BaAgAsTe3 (space group P21/m), (110) surface, 11.6 Å film
functional: vdW-DF-cx
remark: doubtful: it includes the strain energy of another functional's geometry
E_surf: 0.49 J m-2

Ba3CrN3(0001) surface (space group P6_3/m), 5.4 Å thick film
functional: GGA-PBEsol
E_surf: 0.51 J m-2